Relaxed structures from a DFT study of the Ga vacancy at the perfect basal screw dislocation in GaN (P63mc)

They can include metastable forms and reference structures, such as a clean host or a free molecule. Learned potentials proposed many of the starting structures, and made any amorphous part.

The defect in the dipole's cell (Ga287N288, charge -1), relaxed in r2SCAN:
575
Lattice="16.6421 -15.5336 1.5917 16.5744 15.5336 -1.592 0 0 12.7345" pbc="T T T"
N 23.265 7.444 -0.732
Ga 10.368 8.081 -0.594
Ga 21.43 8.085 -0.55
N 21.409 4.889 -0.461
N 12.208 7.445 -0.453
N 21.435 10.04 -0.506
Ga 12.216 5.497 -0.409
Ga 17.728 5.514 -0.353
N 17.733 7.463 -0.422
Ga 15.895 8.093 -0.394
N 15.901 10.042 -0.378
Ga 12.215 10.672 -0.443
Ga 17.74 10.679 -0.39
N 15.89 4.869 -0.325
N 17.741 12.629 -0.305
Ga 15.902 13.267 -0.259
N 12.198 2.26 -0.19
N 17.682 2.276 -0.175
Ga 15.864 2.919 -0.166
N 15.876 -0.323 0.12
Ga 17.691 0.328 0.081
Ga 12.233 0.313 0.171
N 3.87 2.273 0.224
Ga 29.762 2.92 0.227
N 17.751 -2.909 0.321
Ga 15.917 -2.271 0.29
N 12.243 -2.92 0.38
Ga 21.478 -2.185 0.391
N 10.424 -0.328 0.372
N 25.996 2.235 0.357
Ga 10.411 -2.273 0.523
N 10.404 -5.499 0.64
Ga 7.61 2.901 0.576
N 7.613 4.85 0.631
Ga 26.033 5.473 0.598
Ga 23.314 -4.794 0.705
N 23.318 -2.834 0.706
Ga 24.155 2.805 0.809
Ga 24.2 8.081 0.842
Ga 6.701 -4.856 0.918
N 24.205 4.81 0.87
N 27.021 -5.509 0.991
N 6.69 -2.898 0.958
Ga 9.441 5.49 0.981
N 9.43 7.441 0.982
Ga 20.486 5.52 1.13
N 20.493 7.47 1.058
Ga 13.134 8.085 1.147
Ga 20.504 10.675 1.106
Ga 4.855 -2.276 1.179
Ga 27.037 -2.255 1.175
N 9.392 2.244 1.248
N 13.14 4.857 1.204
N 18.645 4.883 1.242
N 14.974 7.454 1.199
Ga 18.657 8.098 1.165
N 13.14 10.031 1.152
N 18.662 10.048 1.193
Ga 14.975 10.678 1.218
N 28.873 -2.921 1.267
Ga 6.645 0.347 1.326
N 20.433 2.3 1.289
Ga 14.975 5.504 1.259
N 14.982 12.625 1.317
Ga 18.658 13.266 1.297
N 4.841 -0.323 1.406
N 27.086 -0.325 1.39
N 14.951 2.271 1.446
Ga 13.124 2.91 1.394
Ga 18.617 2.931 1.381
N 32.562 -0.319 1.513
Ga 1.165 0.33 1.513
Ga 20.47 0.349 1.547
Ga 28.875 0.322 1.498
N 18.643 -0.309 1.672
Ga 14.979 0.322 1.7
N 15.026 -13.256 1.753
Ga 18.691 -12.609 1.771
N 13.159 -0.326 1.781
N 28.822 2.274 1.798
N 18.705 -10.658 1.925
Ga 15.021 -10.027 1.931
N 15.001 -2.911 1.9
Ga 13.165 -2.275 1.947
Ga 18.703 -2.257 1.888
Ga 4.798 2.927 1.856
Ga 26.965 2.884 1.941
N 13.19 -10.665 1.99
Ga 20.539 -10.015 2.014
N 15.012 -8.077 1.997
Ga 18.701 -7.431 2.017
N 18.706 -5.483 2
Ga 15.007 -4.859 1.99
N 20.543 -2.885 1.999
Ga 9.444 0.313 1.957
N 6.592 2.24 2.04
N 20.54 -8.068 2.111
Ga 13.169 -7.45 2.057
N 13.171 -5.5 2.068
Ga 20.547 -4.829 2.075
N 26.991 4.842 2.148
N 9.461 -8.097 2.214
Ga 9.472 -4.859 2.244
N 9.462 -2.907 2.157
Ga 6.664 5.493 2.211
Ga 24.236 -7.432 2.333
N 24.246 -5.477 2.319
N 24.532 -0.415 2.295
Ga 24.301 -2.27 2.374
N 23.269 7.438 2.447
N 7.634 -5.494 2.487
Ga 7.64 -2.262 2.54
N 23.171 2.323 2.488
Ga 23.278 5.471 2.479
Ga 26.1 -4.872 2.582
N 10.385 4.847 2.612
Ga 10.37 8.071 2.591
Ga 21.435 8.087 2.635
N 26.121 -2.95 2.72
N 21.416 4.902 2.72
N 12.211 7.442 2.732
N 21.437 10.042 2.678
Ga 12.215 10.666 2.743
N 3.922 -2.904 2.77
N 7.689 -0.317 2.761
Ga 23.057 0.457 2.79
Ga 10.374 2.904 2.837
Ga 21.364 2.963 2.826
Ga 12.219 5.494 2.776
Ga 17.732 5.513 2.835
N 17.733 7.463 2.765
Ga 15.894 8.094 2.792
N 15.897 10.043 2.808
Ga 17.736 10.683 2.796
Ga 29.784 -2.268 2.888
N 15.896 4.867 2.861
N 17.731 12.633 2.882
Ga 15.89 13.269 2.929
Ga 3.904 0.338 3.05
N 12.198 2.26 2.998
N 17.71 2.282 3.005
Ga 15.883 2.917 3.018
N 2.083 -0.318 3.082
N 29.807 -0.322 3.079
Ga 26.105 0.286 3.059
Ga 31.623 0.325 3.117
N 21.396 -0.301 3.237
N 17.777 -13.257 3.341
N 15.919 -0.316 3.299
Ga 17.751 0.333 3.253
Ga 15.946 -12.613 3.353
Ga 12.235 0.315 3.36
N 3.867 2.274 3.409
Ga 29.766 2.915 3.386
N 15.949 -10.663 3.508
Ga 17.781 -10.02 3.522
N 17.772 -2.897 3.493
Ga 15.933 -2.265 3.469
N 26.027 2.243 3.534
N 21.466 -10.656 3.607
Ga 12.246 -10.039 3.597
N 17.778 -8.071 3.601
Ga 15.936 -7.438 3.586
N 15.938 -5.489 3.582
Ga 17.777 -4.845 3.578
N 12.243 -2.92 3.566
Ga 21.491 -2.249 3.588
N 10.426 -0.327 3.559
N 12.239 -8.084 3.653
Ga 21.469 -7.43 3.717
N 21.477 -5.481 3.691
Ga 12.243 -4.868 3.664
Ga 10.411 -2.272 3.709
Ga 10.397 -7.455 3.79
N 10.404 -5.5 3.821
Ga 7.607 2.903 3.758
N 7.61 4.853 3.814
Ga 26.053 5.486 3.771
N 23.304 -8.089 3.9
Ga 23.315 -4.828 3.897
N 23.312 -2.882 3.942
Ga 24.21 2.878 4.01
Ga 24.203 8.073 4.024
Ga 6.701 -4.854 4.104
N 6.69 -2.897 4.142
N 24.225 4.847 4.05
N 27.024 -5.523 4.186
Ga 9.442 5.483 4.166
N 9.432 7.432 4.168
N 20.498 7.472 4.244
Ga 20.496 5.526 4.321
Ga 13.135 8.085 4.332
Ga 18.66 8.098 4.349
N 13.137 10.032 4.342
Ga 20.506 10.672 4.29
Ga 4.855 -2.276 4.362
Ga 27.035 -2.278 4.362
N 9.389 2.245 4.43
N 13.144 4.855 4.389
N 18.659 4.879 4.427
Ga 14.98 5.502 4.444
N 14.974 7.452 4.384
N 18.663 10.047 4.376
Ga 14.972 10.679 4.405
N 28.873 -2.926 4.457
Ga 6.644 0.348 4.509
N 20.464 2.294 4.475
N 14.968 12.629 4.508
Ga 18.659 13.266 4.479
N 4.841 -0.323 4.589
N 27.091 -0.346 4.612
N 14.967 2.271 4.629
Ga 13.134 2.908 4.578
Ga 18.643 2.926 4.568
N 32.53 -0.316 4.703
Ga 1.144 0.327 4.699
Ga 28.877 0.317 4.694
Ga 20.516 0.359 4.831
N 15.027 -13.259 4.925
N 18.688 -0.306 4.86
Ga 15.003 0.321 4.878
Ga 18.686 -12.611 4.957
N 13.176 -0.324 4.962
N 28.869 2.268 4.964
Ga 4.797 2.927 5.04
N 18.703 -10.66 5.109
Ga 15.02 -10.028 5.11
N 15.01 -2.907 5.078
Ga 13.172 -2.274 5.128
Ga 18.702 -2.254 5.072
Ga 9.442 0.314 5.14
Ga 27.043 2.905 5.079
N 13.188 -10.667 5.164
Ga 20.537 -10.018 5.196
N 15.014 -8.077 5.177
Ga 13.17 -7.449 5.236
Ga 18.698 -7.431 5.2
N 13.175 -5.499 5.249
N 18.701 -5.482 5.183
Ga 15.012 -4.857 5.171
N 20.54 -2.888 5.186
N 6.591 2.241 5.224
N 20.536 -8.071 5.292
Ga 20.54 -4.838 5.257
N 9.461 -2.91 5.34
N 27.007 4.861 5.32
N 9.468 -8.088 5.394
Ga 9.471 -4.864 5.426
Ga 6.663 5.491 5.398
Ga 24.239 -7.456 5.514
N 24.25 -5.505 5.504
Ga 24.29 -2.227 5.574
N 23.216 2.332 5.62
N 23.276 7.429 5.635
N 7.633 -5.5 5.67
Ga 7.64 -2.262 5.724
Ga 23.29 5.462 5.672
Ga 26.094 -4.875 5.765
N 24.456 -0.397 5.77
N 10.385 4.847 5.797
Ga 10.37 8.067 5.774
Ga 21.439 8.077 5.825
N 26.101 -2.952 5.909
N 7.688 -0.317 5.944
N 21.429 4.905 5.905
N 12.209 7.441 5.915
N 17.737 7.458 5.949
N 21.439 10.035 5.863
Ga 12.209 10.674 5.929
N 3.922 -2.906 5.954
Ga 10.374 2.903 6.019
Ga 21.436 2.962 6
N 15.905 4.864 6.046
Ga 12.219 5.493 5.958
Ga 17.743 5.506 6.021
Ga 15.898 8.091 5.974
N 15.9 10.041 5.99
Ga 17.739 10.68 5.98
Ga 29.765 -2.266 6.083
N 17.736 12.63 6.064
Ga 15.897 13.268 6.109
Ga 3.904 0.338 6.23
N 12.198 2.259 6.176
N 17.735 2.277 6.192
Ga 15.9 2.912 6.203
N 2.083 -0.318 6.258
N 29.754 -0.319 6.306
Ga 26.109 0.298 6.256
Ga 31.589 0.322 6.32
Ga 17.78 0.328 6.444
N 17.764 -13.259 6.526
Ga 15.929 -12.62 6.54
N 15.939 -0.314 6.482
N 21.396 -0.311 6.487
Ga 12.235 0.313 6.535
Ga 23.123 0.54 6.593
N 3.865 2.275 6.592
Ga 29.745 2.901 6.592
N 15.942 -10.668 6.691
Ga 17.775 -10.024 6.705
N 12.243 -2.921 6.744
N 17.774 -2.895 6.676
Ga 15.935 -2.264 6.652
N 10.425 -0.328 6.737
N 26.187 2.257 6.655
N 21.465 -10.656 6.791
Ga 12.26 -10.035 6.778
N 12.247 -8.081 6.836
N 17.775 -8.074 6.783
Ga 15.934 -7.441 6.769
N 15.938 -5.49 6.765
Ga 12.245 -4.869 6.845
Ga 17.777 -4.845 6.764
Ga 21.459 -2.243 6.785
Ga 21.458 -7.445 6.901
N 21.458 -5.494 6.876
Ga 10.412 -2.273 6.889
Ga 7.609 2.903 6.942
Ga 10.402 -7.457 6.973
N 10.405 -5.502 7.005
Ga 24.398 2.852 7.049
N 7.611 4.853 6.999
Ga 26.074 5.48 6.959
N 23.301 -8.087 7.088
Ga 23.292 -4.892 7.06
N 23.283 -2.924 7.112
N 24.242 4.804 7.249
Ga 24.208 8.077 7.206
Ga 6.702 -4.856 7.287
N 6.69 -2.899 7.325
N 27.019 -5.52 7.372
Ga 9.442 5.486 7.351
N 9.43 7.44 7.354
N 20.502 7.452 7.432
Ga 4.855 -2.275 7.545
Ga 26.996 -2.252 7.548
Ga 20.51 5.497 7.516
Ga 13.134 8.087 7.513
Ga 18.665 8.09 7.532
N 13.138 10.034 7.52
Ga 20.508 10.673 7.472
N 9.39 2.244 7.613
N 13.142 4.856 7.57
N 18.669 4.866 7.615
Ga 14.978 5.502 7.622
N 14.973 7.452 7.564
N 18.667 10.042 7.558
Ga 14.976 10.677 7.586
N 28.837 -2.911 7.652
Ga 6.644 0.348 7.691
N 20.519 2.27 7.668
N 14.978 12.624 7.685
Ga 18.662 13.266 7.661
N 4.841 -0.323 7.77
N 14.959 2.269 7.801
Ga 13.13 2.909 7.756
Ga 18.677 2.911 7.756
N 26.935 -0.329 7.918
N 32.547 -0.318 7.874
Ga 1.154 0.328 7.876
Ga 28.789 0.311 7.94
Ga 14.988 0.32 8.047
N 15.012 -13.262 8.121
Ga 18.683 -12.612 8.138
N 13.165 -0.326 8.138
N 18.698 -0.306 8.072
Ga 20.561 0.326 8.111
N 23.829 1.399 8.24
N 28.832 2.263 8.189
Ga 4.797 2.927 8.223
N 18.699 -10.662 8.292
Ga 15.015 -10.034 8.295
N 15.005 -2.911 8.256
Ga 13.168 -2.275 8.308
Ga 18.694 -2.256 8.266
Ga 9.442 0.313 8.322
Ga 26.995 2.884 8.328
N 13.183 -10.678 8.353
Ga 20.534 -10.023 8.382
N 15.012 -8.082 8.36
Ga 13.171 -7.449 8.421
Ga 18.695 -7.436 8.383
N 13.172 -5.499 8.432
N 18.699 -5.488 8.367
Ga 15.01 -4.859 8.353
N 20.529 -2.892 8.379
N 6.591 2.24 8.406
N 20.532 -8.077 8.478
Ga 20.536 -4.84 8.453
N 9.462 -2.909 8.522
N 27.004 4.847 8.523
N 9.472 -8.096 8.58
Ga 9.474 -4.861 8.608
Ga 6.663 5.491 8.583
Ga 24.235 -7.453 8.706
N 24.239 -5.483 8.701
Ga 24.22 -2.614 8.74
Ga 23.282 5.471 8.846
N 23.271 7.433 8.809
N 7.637 -5.499 8.853
Ga 7.64 -2.262 8.906
Ga 26.104 -4.902 8.958
N 10.385 4.847 8.979
Ga 10.369 8.076 8.965
Ga 21.437 8.084 9.003
N 21.439 10.039 9.045
N 3.924 -2.906 9.136
N 26.063 -2.928 9.097
N 7.687 -0.318 9.126
N 21.447 4.834 9.096
Ga 12.217 5.496 9.141
N 12.208 7.445 9.097
N 17.734 7.456 9.127
Ga 12.217 10.672 9.113
Ga 10.374 2.903 9.202
N 15.895 4.866 9.225
Ga 17.734 5.505 9.196
Ga 15.897 8.09 9.156
N 15.902 10.04 9.172
Ga 17.741 10.678 9.161
N 17.74 12.628 9.246
Ga 29.783 -2.264 9.26
Ga 21.389 2.862 9.274
Ga 15.902 13.269 9.29
N 2.087 -0.317 9.439
Ga 3.907 0.338 9.413
N 23.1 1.927 9.393
N 12.198 2.259 9.358
N 17.706 2.276 9.358
Ga 15.88 2.916 9.375
N 29.811 -0.322 9.457
Ga 31.623 0.327 9.484
Ga 17.715 0.328 9.606
Ga 25.914 0.362 9.641
N 17.766 -13.258 9.71
Ga 15.932 -12.617 9.723
N 15.892 -0.321 9.654
Ga 12.233 0.313 9.717
Ga 15.922 -2.27 9.834
N 21.437 -0.327 9.793
N 3.867 2.274 9.775
Ga 29.756 2.917 9.779
N 15.942 -10.667 9.876
Ga 17.776 -10.024 9.889
N 15.93 -5.496 9.948
Ga 17.769 -4.857 9.947
N 12.243 -2.92 9.928
N 17.755 -2.912 9.855
N 10.424 -0.328 9.921
N 21.465 -10.656 9.977
Ga 12.257 -10.039 9.966
N 12.245 -8.084 10.02
N 17.773 -8.076 9.968
Ga 15.931 -7.444 9.953
Ga 12.245 -4.867 10.029
Ga 21.434 -2.238 9.997
N 26.028 2.312 9.951
Ga 21.457 -7.449 10.088
N 21.454 -5.503 10.066
Ga 10.411 -2.273 10.073
Ga 7.609 2.902 10.126
Ga 26.074 5.5 10.145
Ga 10.404 -7.451 10.158
N 10.406 -5.498 10.187
N 7.612 4.851 10.182
N 23.301 -8.087 10.275
Ga 23.281 -4.893 10.3
N 23.252 -2.926 10.311
N 24.232 4.911 10.426
Ga 24.203 8.069 10.391
Ga 6.704 -4.856 10.47
N 6.691 -2.899 10.508
Ga 24.244 2.99 10.467
Ga 9.443 5.485 10.534
N 9.432 7.435 10.536
N 27.021 -5.507 10.56
N 20.499 7.453 10.604
Ga 4.857 -2.276 10.728
Ga 27.046 -2.22 10.749
Ga 20.497 5.499 10.68
N 14.973 7.453 10.748
Ga 13.135 8.086 10.698
Ga 18.661 8.089 10.712
N 13.143 10.032 10.703
N 18.665 10.041 10.741
Ga 20.506 10.675 10.655
N 28.864 -2.921 10.822
N 9.392 2.244 10.797
N 13.139 4.857 10.753
N 18.647 4.879 10.793
Ga 14.975 5.503 10.806
Ga 14.979 10.677 10.768
Ga 18.662 13.266 10.845
Ga 6.646 0.347 10.875
N 20.385 2.259 10.877
Ga 13.125 2.909 10.94
Ga 18.598 2.928 10.943
N 14.987 12.623 10.866
N 4.842 -0.323 10.954
N 27.15 -0.308 11.012
Ga 22.946 0.603 10.955
N 14.955 2.27 10.986
N 32.557 -0.316 11.054
Ga 1.162 0.33 11.059
Ga 28.912 0.335 11.083
N 18.548 -0.342 11.235
Ga 14.979 0.319 11.236
Ga 20.339 0.3 11.25
N 15.019 -13.258 11.305
Ga 18.686 -12.61 11.322
N 13.158 -0.326 11.325
N 24.559 -0.329 11.294
N 15.002 -2.912 11.444
N 28.841 2.285 11.368
Ga 4.799 2.926 11.407
N 13.186 -10.667 11.54
N 18.701 -10.66 11.476
Ga 15.019 -10.029 11.481
N 15.012 -8.079 11.546
Ga 15.008 -4.861 11.538
Ga 13.166 -2.275 11.494
Ga 18.668 -2.283 11.45
Ga 9.444 0.313 11.506
Ga 26.998 2.906 11.531
Ga 20.536 -10.019 11.569
Ga 13.168 -7.45 11.607
Ga 18.694 -7.438 11.57
N 13.17 -5.5 11.617
N 18.689 -5.493 11.554
Ga 20.527 -4.847 11.643
N 20.501 -2.918 11.569
N 6.593 2.239 11.59
N 20.534 -8.073 11.669
N 9.462 -2.911 11.707
N 26.998 4.858 11.715
N 9.476 -8.081 11.763
Ga 9.472 -4.864 11.794
Ga 6.664 5.491 11.766
Ga 24.24 -7.448 11.896
N 24.25 -5.497 11.885
Ga 24.271 -2.174 11.865
N 7.635 -5.502 12.037
N 23.161 2.325 12.012
Ga 26.084 -4.839 12.136
Ga 7.64 -2.262 12.091
Ga 23.261 5.482 12.053
N 10.384 4.847 12.163
N 3.924 -2.905 12.319
N 26.082 -2.899 12.265
N 7.688 -0.318 12.311
Ga 29.792 -2.263 12.441
Ga 10.373 2.904 12.388
Ga 21.375 2.926 12.388
N 2.089 -0.317 12.625
N 29.841 -0.321 12.644
Ga 3.909 0.338 12.597
Ga 26.024 0.299 12.586
Ga 31.644 0.328 12.674
N 21.397 -0.295 12.762
N 17.772 -13.257 12.894
Ga 15.939 -12.614 12.907
N 15.945 -10.664 13.06
Ga 17.778 -10.022 13.074
Ga 15.932 -7.441 13.139
N 15.929 -5.494 13.135
Ga 17.768 -4.853 13.136
N 21.467 -10.658 13.16
Ga 12.255 -10.035 13.156
N 12.243 -8.082 13.206
N 17.774 -8.074 13.156
N 21.483 -5.479 13.244
Ga 12.244 -4.869 13.214
Ga 10.399 -7.454 13.349
Ga 21.473 -7.428 13.272
N 23.304 -8.092 13.458
